Calculated properties

CsRbSnCl4 (I4mm)
functional: r2SCAN+rVV10
formation energy: -1.83 eV per atom

orthorhombic BiCrO4 (Cmcm, #63)
functional: r2SCAN+U
electron effective mass: 5.00 electron masses

triclinic C26H24Cl2N8NiO10S2 (P-1, #2)
functional: r2SCAN+rVV10
electrons per atom (filled shells, Ni 3d): 8.3
band centre from the valence band top (filled shells, Ni 3d): -1.53 eV
electrons per atom (filled shells, C 2p): 2.7
band centre from the valence band top (filled shells, C 2p): -5.25 eV
electrons per atom (filled shells, O 2p): 4.7
band centre from the valence band top (filled shells, O 2p): -3.87 eV

C24H20N2O6 (P-1)
functional: r2SCAN+rVV10
gap slope with pressure: -33.4 meV/GPa
theoretical gap slope with log volume: 0.42 eV
theoretical least direct gap slope with log volume: 0.42 eV
hydrostatic bulk modulus: 12.5 GPa

cubic Fr2ReCl6 (Fm-3m, #225)
functional: r2SCAN+rVV10
magnetic moment: 0.00 μB per atom

tetragonal GdRh2B2C (I4/mmm, #139)
functional: r2SCAN
states at the Fermi level per eV per atom of its element (Gd 5d): 0.24
states at the Fermi level per eV per atom of its element (Gd 4f): 0.035
states at the Fermi level per eV per atom of its element (Rh 4d): 0.50
states at the Fermi level per eV per atom of its element (B 2p): 0.15
states at the Fermi level per eV per atom of its element (C 2p): 0.27

CaLaZn4 (Immm)
functional: r2SCAN
field gradient Vzz (Ca): -1.28 ×10²¹ V/m²
field gradient's asymmetry (Ca): 0.83
quadrupole coupling size (Ca): 1.26 MHz
highest NQR line (Ca): 0.250 MHz
field gradient Vzz (La): 7.39 ×10²¹ V/m²
field gradient's asymmetry (La): 0.25

triclinic Yb2SiO4(CO3) (P-1, #2)
functional: r2SCAN
sizes of spin moments (with spin-orbit coupling, Yb): 0.86 μB